{"formula": "orthorhombic intermetallic Co7Ni5", "sg": "Pmm2", "xc": "r2SCAN meta-GGA", "remark": "metallic, and in good metals electrons carry most of the heat", "bulk-to-shear modulus ratio": 2.37, "v_l [km/s]": 6.09, "S-wave velocity V_S [km/s]": 3.16, "average sound velocity [km/s]": 3.54, "θ_D [K]": 479, "theoretical minimum κ_L [W/mK]": 1.4}
{"formula": "cubic MnNbF6 (manganese niobium fluoride)", "sg": "Fm-3m", "xc": "r2SCAN+U shifted to the HSE06 gap", "direct-transition absorption coefficient α(589 nm) [per μm]": 0.00, "theoretical maximum power conversion efficiency of a 0.5 μm thick solar cell from direct absorption [%]": 0.5}
{"formula": "orthorhombic Sc4ZnS2 (scandium zinc sulfide)", "sg": "Cmcm", "xc": "r2SCAN meta-GGA", "interband imaginary permittivity ε″ at 3 eV": 7.1, "interband imaginary permittivity ε″ at 5 eV": 6.5}
{"formula": "monoclinic KThReN4 (potassium thorium rhenium nitride)", "sg": "P2_1/m", "xc": "r2SCAN meta-GGA", "calculated direct band gap [eV]": 2.84, "calculated energy gap including spin-orbit interaction [eV]": 2.74}
{"formula": "orthorhombic intermetallic FrAuSn2", "sg": "Cmcm", "xc": "r2SCAN meta-GGA", "mean atoms-in-molecules (AIM) charge on Fr [e]": 0.70, "mean atoms-in-molecules (AIM) charge on Au [e]": -0.97, "mean atoms-in-molecules (AIM) charge on Sn [e]": 0.13}
{"formula": "monoclinic Ca2Pt2P (calcium platinum phosphide)", "sg": "C2/c", "xc": "r2SCAN meta-GGA", "ΔH_f [eV atom⁻¹]": -1.08}
{"formula": "CaY2SnN", "sg": "P4/mmm", "xc": "r2SCAN meta-GGA", "occupation n_2p per N atom": 4.3, "occupied N 2p band center relative to the Fermi level [eV]": -3.88}
{"formula": "orthorhombic CaV2O4 (calcium vanadium oxide)", "sg": "C222_1", "xc": "r2SCAN+U", "11 component of the elastic stiffness tensor in Voigt notation [GPa]": 327, "12 component of the elastic stiffness tensor in Voigt notation [GPa]": 123, "13 component of the elastic stiffness tensor in Voigt notation [GPa]": 98.2, "22 component of the elastic stiffness tensor in Voigt notation [GPa]": 281, "23 component of the elastic stiffness tensor in Voigt notation [GPa]": 132, "33 component of the elastic stiffness tensor in Voigt notation [GPa]": 336}
{"formula": "monoclinic intermetallic La6Ru2Rh", "sg": "C2/m", "xc": "r2SCAN meta-GGA", "d_NN(La–Ru) [angstrom]": 2.74, "d_NN(La–Rh) [angstrom]": 2.88}
{"formula": "monoclinic CuGa2O12Se4", "sg": "P2_1/c", "xc": "r2SCAN+rVV10 shifted to the HSE06 gap", "energy at which direct absorption first reaches 1 per micrometre [eV]": 4.18, "calculated onset energy in excess of the band gap E_g [eV]": 0.18, "energy at which direct absorption first reaches 10 per micrometre [eV]": 6.51, "direct-transition absorption coefficient α(589 nm) [per μm]": 0.00, "theoretical maximum power conversion efficiency of a 0.5 μm thick solar cell from direct absorption [%]": 0.0}
{"formula": "monoclinic Fe2O5P", "sg": "C2/c", "experimental value": "Fe2O5P (Pnma): density = 4.18 g/cm³ (single crystal, direct density measurement)", "xc": "r2SCAN+U", "shear modulus μ [GPa]": 69.4, "tensile modulus [GPa]": 183, "Poisson's ratio": 0.32, "ρ_calc [g/cm^3]": 4.11, "bulk modulus [GPa]": 164, "A_U": 0.07}
{"formula": "monoclinic CaCrFMgO4", "sg": "C2/c", "xc": "r2SCAN+U", "magnitude of the Mg quadrupole coupling constant [MHz]": 6.42, "maximum magnesium nuclear quadrupole resonance (NQR) frequency [MHz]": 1.91, "V_zz(Cr) [×10²¹ V/m²]": -7.52, "EFG asymmetry (Cr)": 0.21, "magnitude of the Cr quadrupole coupling constant [MHz]": 27.3, "maximum chromium nuclear quadrupole resonance (NQR) frequency [MHz]": 13.7}